[ωB97M-V/SMD//B3LYP-D4 with no outer waters] Sn(C6H5O7)(OH)3²⁻ ion in water solution, octahedral, singlet, ligand bound by 1 alcohol O and 2 carboxyl O, protonated at carboxyl O; ligand, in any protonation state: citrate: Sn–O Wiberg bond order to the ligand's alcohol group = 0.44, lowest Wiberg bond index (WBI) among the Sn–carboxyl O bonds = 0.35, WBI_max for Sn–O(carboxyl) = 0.36, lowest Sn–hydroxide bond order (Wiberg) = 0.57, maximum Sn–OH Wiberg bond index = 0.58